Simulation summary

PET-OMAD-S (machine-learned potential) gives a neutral sulfur vacancy (V_S) (next to 3 Sn) in S4 Sn3 Te4 Ti1 (R3m) (24-atom cell, μi = μi(pure element)) a formation energy E_f of 1.3 eV.

PBEsol gives a neutral gallium antisite on the aluminum site (Ga_Al) (site 1 of 3) in Al1 Ga1 N2 (Cm) (24-atom cell, μi = μi(pure element)) a formation energy E_f of 1.8 eV.

r²SCAN+rVV10 predicts that a neutral tin antisite on the silicon site (Sn_Si) in Ge1 Si2 Sn1 (P-4m2) (32-atom supercell at +2.4% equibiaxial strain parallel to (001), pure elements as reservoirs) (remark: doubtful: it includes the strain energy of another functional's geometry) has a formation energy E_f of 0.1 eV.

PBEsol gives a neutral cobalt antisite on the titanium site (Co_Ti) in Co3 Ge2 Si1 Ti3 (P3) (27-atom cell, μi = μi(pure element)) a formation energy E_f of 1.7 eV.

PET-MAD-S 1.6 (machine-learned potential) predicts that a neutral silicon vacancy (V_Si) (site 3 of 7) in Ge1 Si7 (R3m) (silicon-rich, 32 atoms/cell) has a formation energy E_f of 3.2 eV.

SevenNet-l3i5 (machine-learned potential) gives a neutral tellurium antisite on the titanium site (Te_Ti) in S2 Te2 Ti1 W1 (P-6m2) (24-atom cell, μi = μi(pure element)) (remark: doubtful: it includes the strain energy of another functional's geometry) a formation energy E_f of 4.9 eV.

r²SCAN+D3(BJ) gives a neutral nitrogen vacancy (V_N) in Al1 N1 (aluminum-rich, 36 atoms/cell) (remark: doubtful: it includes the strain energy of another functional's geometry) a formation energy E_f of 3.6 eV.

r2SCAN predicts that a neutral carbon self-interstitial (C_i) in B2 C1 Lu1 Ni2 (I4/mmm) (30-atom cell, μi = μi(pure element)) (remark: doubtful: it includes the strain energy of another functional's geometry) has a formation energy E_f of 2.5 eV.

PBE predicts that a neutral gallium antisite on the aluminum site (Ga_Al) (4-fold site) in Al1 As1 Ga1 N1 (P3m1) (32-atom cell, μi = μi(pure element)) has a formation energy E_f of 0.3 eV.

PET-OMAD-S (machine-learned potential) predicts that a neutral Pd vacancy (next to 6 In and 3 Lu) in LuPdIn (P31m) (27-atom cell, from the pure elements) has a formation energy E_f of 1.3 eV.

WC predicts that neutral hydrogen at an interstitial site (H_i) in Ge1 O8 Sn3 (Cmmm) (24-atom cell, μi = μi(pure element)) (remark: doubtful: it includes the strain energy of another functional's geometry) has a formation energy E_f of 0.1 eV.

PBE predicts that a neutral gallium vacancy (V_Ga) (site 2 of 6) in Al1 As7 Ga6 (Cm) (42-atom cell, μi = μi(pure element)) (remark: doubtful: it includes the strain energy of another functional's geometry) has a formation energy E_f of 2.8 eV.

MACE-MPA-0 (machine-learned potential) predicts that a neutral Rh-on-Na antisite in Na2LiRh3O6 (C2/m) (36-atom cell, from the pure elements) has a formation energy E_f of 4.6 eV.

PET-OMat-S (machine-learned potential) gives a neutral arsenic self-interstitial (As_i) in WZ AlAs (arsenic-rich, 48 atoms/cell) a formation energy E_f of 2.8 eV.

PET-OMat-S (machine-learned potential) gives a neutral phosphorus vacancy (V_P) in In2 N1 P1 (R3m) (28-atom cell, μi = μi(pure element)) a formation energy E_f of 0.3 eV.

WC gives a neutral hafnium vacancy (V_Hf) in C2 Hf1 Si1 (P6_3mc) (32-atom cell, μi = μi(pure element)) a formation energy E_f of 7.5 eV.